Simulation summary

We ran PBEsol+DMFT on Ag2 Bi1 In5 Ni2 (No. 156) and found that its largest lasting moment of a d shell in the paramagnet is 0.080 μB, its largest instantaneous moment of a d shell is 0.961 μB and its mass enhancement of the quasiparticles is 1.140.

When Mo1 Zr7 (No. 123) is calculated with AM05, the volume is 21.4 Å³ per atom.

We ran PET-OMat-S (machine-learned potential) on Ba2NiP2 (I4/mmm) and found that its lowest optical phonon at the zone centre (negative if imaginary) is 41.80 cm⁻¹.

When Al1 Ga1 Sb2 (No. 8) is calculated with PBEsol, the hole mass (harmonic mean over directions) is 0.107 m_e.

We ran evGW0@r²SCAN on Ge1 In1 S3 (No. 12) and found that its computed smallest direct gap is 2.357 eV.

When Au2 In1 Sn1 (No. 123) is calculated with HSE12s, the volume is 21.3 Å³ per atom.

We ran HSE06+D3 on krypton (No. 225) and found that its volume is 54.5 Å³ per atom.

We ran LDA on Al3 In1 P4 (No. 38) (+1% biaxial strain parallel to (100)) and found that its computed smallest direct gap is 1.301 eV.

When C6H6IP (No. 11) (under uniaxial strain of -2.4% in the [010] direction) is calculated with rVV10, the electron effective mass is 1.17 electron masses.

We ran r²SCAN+D3(BJ)-ATM on C2H6S6 (No. 14) and found that its hole mass (harmonic mean over directions) is 3.228 m_e.

We ran LDA on Al2 In1 N1 Sb2 (No. 8) and found that its volume is 21.8 Å³ per atom.

We ran PBEsol on Mg1 N2 W1 (No. 194) and found that its volume is 9.6 Å³ per atom.

When Ag1 Au1 Pt6 (No. 123) is calculated with PBEsol, the volume is 15.4 Å³ per atom.

When Al1 K1 Se2 (No. 140) is calculated with PBEsol+D3(BJ), the volume is 24.0 Å³ per atom.

When Ag1 Cl6 Cs2 La1 (No. 225) is calculated with r2SCAN, the volume is 33.0 Å³ per atom.

We ran r2SCAN on Al7 Cd1 Ir2 Sr2 (No. 10) and found that its density of states within about 0.4 eV of the Fermi level is 0.344 states/eV per atom.